* Zn₃CdSe₄O₁₂ (space group P1̄): LDA formation energy -1.30 eV per atom
* MoNiSi₄ (space group C2/m): PET-OMat-S (machine-learned potential) highest zone-centre vibration of the computed cell 418.7 cm⁻¹
* (110)-oriented HfZr₂CN₂ surface (space group I4mm), thickness t = 9.2 Å: PBE work function 2.59 eV
* InGa2Al4PAs6 (space group Cm): PBE theoretical band gap 0.94 eV
* HfZrS₄ (space group C2/m), free-standing 2D crystal, 2L: HSE06@PBE electron affinity 4.82 eV
* MgZnGeO4 (space group C2/m), N substituting for O (site 1 of 3), 4.17% N: optB88-vdW net spin moment of the cell 1 μB, largest spin moment on one atom 0.497 μB
* Hf₄C₃N (space group Pm3̄m), neutral V_N, 32 atoms per supercell: r2SCAN mean outward shift of the defect site's first shell of neighbours 0.082 Å, largest shift of a host atom 0.082 Å
* (112̄0)-oriented InGaMgO₄ surface (space group R3m), thickness t = 8.4 Å: PET-OMat-S (machine-learned potential) surface energy 1.11 J/m²
* LaSc₃Co₄Te₄ (space group P4̄3m): PBE formation energy -0.72 eV per atom
* (100)-oriented B₂AlN₃ surface (space group I4̄m2), thickness t = 4.1 Å: PBE (remark: doubtful) work function 5.21 eV
* (100)-oriented HfTiO₄ surface (space group C2/m), thickness t = 6.1 Å: PBE+U theoretical smallest direct gap 2.144 eV
* (010)-oriented CaCdZn surface (space group Ima2), thickness t = 12.0 Å: PBE surface energy 0.78 J/m²
* (001)-oriented rock-salt RbF surface (space group Fm3̄m), thickness t = 23.0 Å: r2SCAN ionization potential 6.06 eV
* (001)-oriented pyrite-type PdSb₂ surface, thickness t = 9.7 Å: PBEsol (remark: doubtful: the cells may differ in a second way, such as a distortion that only some of them made, so their differences needn't come from the stated change) work function 4.33 eV
* (112̄0)-oriented delta1-MoN surface, thickness t = 8.6 Å: PBE surface energy 1.85 J/m²
* wurtzite InN (space group P63mc), S substituting for N, 1 in 18: PBEsol substitution energy -0.35 eV